The band of the Si-O stretch of OH bonded to Si (mixed with the motion of the slab's own bonds; the lower in wavenumber of 2 such; 4 modes per cell) at the reacting site before the step O-H* + SiMe2(NMe2)2 → O-SiMe(NMe2)2* + CH4 on amorphous SiO2 with 4.1 OH per nm² (1.5 nm² cell) was studied in rev-vdW-DF2 (remark: such values missed their lab check in r2SCAN+rVV10; one small patch, and a learned potential made the glass), where its mean harmonic wavenumber weighted by IR intensity equals 935 cm-1.